Simulation summary

CaSc2Zr3N6 in P-1, Ti-on-Zr substitution (site 2 of 2), substitution level 1/9; vdW-DF2 (remark: doubtful: it includes the strain energy of another functional's geometry); substitution energy 0.54 eV
ordered Ga0.5Al0.5As in P-3m1; HSE06; calculated band gap 0.00 eV
NbMo3(110) surface in Fm-3m, 8.9 Å thick film; r²SCAN+D3(BJ)-ATM (remark: doubtful); density of states within about 0.2 eV of the Fermi level 0.712 states/eV per atom
pentaniobium trisilicide in Fmmm, Cr-on-Nb substitution (4-fold site), substitution level 1/20; r²SCAN; substitution energy 0.84 eV
PbSnSSe in Cm; HSE06; formation energy -0.49 eV per atom
Ta3In, (110) thin film, roughly 7 Å in thickness, outermost In sites occupied by Cd; mBEEF; work function 4.72 eV
MnFeS3(100) surface in P21/m, 11.1 Å thick film; GGA-PBEsol; magnetic moment 0.56 μB per atom
lithium oxide(001) surface in P42/mnm, 13.8 Å thick film; optB88-vdW; electron affinity 2.13 eV